| Formula | Symmetry | System | Theory | Remark | Result |
|---|---|---|---|---|---|
| indium zinc oxide (amorphous, 1 In per 1 Zn) | - | In atom (bonded to 6 O; 3.83 Å from the defect) at interstitial H (charge -1; as H on metal; nearest metals Zn at 1.6 Å, Zn at 1.6 Å, In at 2.9 Å, In at 2.9 Å and In at 3.2 Å) | LAK on r2SCAN geometries | such values missed their lab check, which had only other elements; a learned potential made the glass; usually not the lowest form at this charge; includes a lasting rearrangement of the glass | quadrupole coupling C_Q of ¹¹⁵In 296 MHz |
| Al | Fm-3m | randomly placed As atoms on Al sites, 12.0 per 100 lattice sites | r2SCAN on PBEsol geometries | - | rough share of the projected density of states at the Fermi level (on Al) 77 %; rough share of the projected density of states at the Fermi level (on As) 23 % |
| the aqueous equilibrium [Ru(C6H4O2)2(H2O)2]⁻ ⇌ [Ru(C6H4O2)2(OH)(H2O)]²⁻ + H⁺ | - | ligand, in any protonation state: catecholate | PBE0-D3(BJ)/SMD//B3LYP-D4 with no outer waters and a literature proton hydration energy | the same calculation in ωB97M-V/SMD missed its lab check; the method's mean absolute error on like measurements is 4.1 log units | pKa at 25 °C 12.3 |
| protonolysis reaction SiH₂Cl₂(g) + HBr(g) → SiH₂BrCl(g) + HCl(g) | - | - | CCSD(T)//ωB97X-D3(BJ) | - | reaction enthalpy at 298 K 4.5 kJ/mol |